First-principles data

Q: What does r²SCAN+SOC give for the (11-20) surface of AlNbCN (P3m1) (8.1 Å film) (remark: doubtful: it includes the strain energy of another functional's geometry)?
A: The surface energy σ is 1.58 J/m2.

Q: What does DFT (r2SCAN) give for the (100) surface plane of Ga<sub>2</sub>Pd<sub>7</sub>Sc (I4/mmm, no. 139) (film 4.0 angstroms in thickness)?
A: The surface energy σ is 1.58 J/m2.

Q: What does optPBE-vdW give for the (100) surface plane of Pb<sub>3</sub>S<sub>2</sub>Se (Immm, no. 71) (film 10.5 angstroms in thickness) (remark: doubtful: it includes the strain energy of another functional's geometry)?
A: The surface energy σ is 0.59 J/m2.

Task: estimate the DFT-PBEsol result for the (100) surface of BaLaFeO4 (I4mm) (3.8 Å film).
Answer: surface energy σ 0.78 J/m2

Task: estimate the PET-OMat-S (machine-learned potential) result for the (010) surface of SrAuIn (Pnma) (4.7 Å film).
Answer: surface energy σ 0.56 J/m2

Task: estimate the r²SCAN+D3(BJ)-ATM result for the (11-20) surface plane of ordered In<sub>0.75</sub>Al<sub>0.25</sub>As<sub>0.5</sub>Sb<sub>0.5</sub> (P3m1, no. 156) (film 6.6 angstroms in thickness) (remark: doubtful: it includes the strain energy of another functional's geometry).
Answer: surface energy σ 0.51 J/m2

Task: estimate the DFT (r2SCAN) result for the (010) surface of AgCu5 (Cmmm) (5.5 Å film).
Answer: surface energy σ 1.83 J/m2

Task: estimate the DFT (r2SCAN) result for the (100) surface plane of Cu<sub>5</sub>Ge (C2/m, no. 12) (film 3.8 angstroms in thickness).
Answer: surface energy σ 1.66 J/m2

Q: What does DFT-PBEsol give for the (100) surface plane of TiHfSi (P4/nmm, no. 129) (film 11.2 angstroms in thickness)?
A: The surface energy σ is 2.50 J/m2.

Q: What does hybrid DFT (HSE06) give for the (100) surface plane of Al<sub>3</sub>Pt (Pnma, no. 62) (film 10.2 angstroms in thickness) (remark: doubtful: it includes the strain energy of another functional's geometry)?
A: The surface energy σ is 1.66 J/m2.

Q: What does r²SCAN+D4 give for the (100) surface plane of Sr<sub>2</sub>BaO<sub>3</sub> (Immm, no. 71) (film 7.4 angstroms in thickness)?
A: The surface energy σ is 1.10 J/m2.

Q: What does hybrid DFT (HSE06) give for the (11-20) surface of NaCd4As3 (R-3m) (8.9 Å film) (remark: doubtful: it includes the strain energy of another functional's geometry)?
A: The surface energy σ is 0.47 J/m2.

Task: estimate the DFT (LDA) result for the (110) surface plane of L21 AlCo<sub>2</sub>Ti (film 8.1 angstroms in thickness) (remark: doubtful: it includes the strain energy of another functional's geometry).
Answer: surface energy σ 2.58 J/m2

Task: estimate the DFT (r2SCAN) result for the (110) surface plane of In<sub>6</sub>P<sub>2</sub>As<sub>3</sub>Sb (P2/m, no. 10) (film 3.4 angstroms in thickness).
Answer: surface energy σ 0.67 J/m2

Task: estimate the hybrid DFT (HSE06) result for the (010) surface plane of AgAu<sub>4</sub>Pt (Cmc2<sub>1</sub>, no. 36) (film 7.4 angstroms in thickness) (remark: doubtful: it includes the strain energy of another functional's geometry).
Answer: surface energy σ 0.98 J/m2

Task: estimate the DFT (r2SCAN) result for the (010) surface plane of GaSr<sub>2</sub>SbP (P2<sub>1</sub>/m, no. 11) (film 8.8 angstroms in thickness).
Answer: surface energy σ 0.53 J/m2

Task: estimate the SevenNet-0 (machine-learned potential) result for the (110) surface plane of Al<sub>2</sub>Au<sub>2</sub>U (Cmme, no. 67) (film 8.5 angstroms in thickness) (remark: not the ground state; doubtful).
Answer: surface energy σ 0.94 J/m2

Q: What does DFT (LDA) give for the (100) surface plane of CoAg<sub>2</sub>Ba<sub>2</sub>O<sub>2</sub>Se<sub>2</sub> (I4/mmm, no. 139) (film 4.0 angstroms in thickness) (remark: doubtful: it includes the strain energy of another functional's geometry)?
A: The surface energy σ is 1.00 J/m2.

Task: estimate the hybrid DFT (HSE06) result for the (101) surface plane of Pd<sub>3</sub>NbMg<sub>2</sub> (P4/mmm, no. 123) (film 8.5 angstroms in thickness) (remark: doubtful: it includes the strain energy of another functional's geometry).
Answer: surface energy σ 1.65 J/m2

Q: What does optB86b-vdW give for the (11-20) surface of Cs2NaMnH6 (P-3m1) (12.4 Å film) (remark: doubtful: it includes the strain energy of another functional's geometry)?
A: The surface energy σ is 0.32 J/m2.

Task: estimate the MS-B86bl result for the (010) surface of Pb2CdSe2Te (Immm) (9.1 Å film) (remark: doubtful: it includes the strain energy of another functional's geometry).
Answer: surface energy σ 0.17 J/m2

Task: estimate the PET-OMAD-S (machine-learned potential) result for the (001) surface plane of Ba<sub>2</sub>Se<sub>3</sub> (P-1, no. 2) (film 13.0 angstroms in thickness).
Answer: surface energy σ 0.26 J/m2

Task: estimate the BEEF-vdW result for the (100) surface plane of CuAgLa<sub>2</sub> (Pmn2<sub>1</sub>, no. 31) (film 7.0 angstroms in thickness) (remark: doubtful: it includes the strain energy of another functional's geometry).
Answer: surface energy σ 0.88 J/m2

Q: What does hybrid DFT (HSE06) give for the (11-20) surface plane of Au<sub>2</sub>Nb (P6/mmm, no. 191) (film 4.6 angstroms in thickness) (remark: doubtful: it includes the strain energy of another functional's geometry)?
A: The surface energy σ is 1.48 J/m2.